First-principles data

We ran r²SCAN on silicon at the hafnium position (SiHf) in hafnium zirconate in Pc, no. 7 (net spin 0 μB at charge 0 and 1 μB at charge -1, in a metastable form at charge -1) (remark: it has rearranged away from the named sites; from an extrapolated curve; such values missed their lab check) and found that its reorganisation energy λ for q = -1, starting at the q = 0 equilibrium geometry is 0.91 eV and its Huang–Rhys factor for lattice relaxation after the charge-state change 0 → -1, evaluated in charge state -1 is 23.